DFT results

| crystal | space group | system | experimental value | functional | remark | result |
|---|---|---|---|---|---|---|
| Rb2PoI6 | I4/m | - | - | r2SCAN0+SOC | - | volume 45.8 Å³ per atom |
| W2Mo4CoRu3 | Amm2 | - | - | PBEsol | - | density of states within about 0.4 eV of the Fermi level 1.024 states/eV per atom; spin polarisation near the Fermi level -19.79 %; highest zone-centre vibration of the computed cell 244.0 cm⁻¹; largest spin moment on one atom 1.294 μB |
| calcium metaniobate (CaNb2O6) | C2/m | - | CaNb2O6 (fersmite, Pbcn): refractive index = 2.08 (at 589 nm, middle principal value, natural mineral, about 6 wt% rare-earth oxides and 2 wt% TiO2) | PBEsol | - | lowest optical phonon at the zone centre (negative if imaginary) 139.7 cm⁻¹; mean electronic relative permittivity 4.290; long-wavelength refractive index (mean over directions) 2.071 |
| CaPdAuGa | R3m | - | - | PET-OMAD-S (machine-learned potential) | - | lowest optical phonon at the zone centre (negative if imaginary) 69.81 cm⁻¹ |
| BaRhCu2 | R3m | - | - | SCAN | doubtful: it includes the strain energy of another functional's geometry | formation energy -0.13 eV per atom |
| LaGaZn | C2/m | - | - | MACE-MPA-0 (machine-learned potential) | without LO-TO splitting | highest zone-center phonon frequency 185 cm⁻¹ |
| ordered WSe1.25Te0.75 | P3m1 | +1% strain applied along the [1-100] axis | - | r2SCAN+rVV10 | without LO-TO splitting | highest zone-center phonon frequency 299 cm⁻¹ |
| Cd5S3Te2 | I-4m2 | - | - | Stillinger-Weber (force field) | - | elastic constant C44 33.44 GPa; Poisson's ratio (Hill average) 0.268; longitudinal speed of sound in a polycrystal 4.059 km/s; transverse speed of sound in a polycrystal 2.284 km/s; elastic Debye temperature 248.6 K |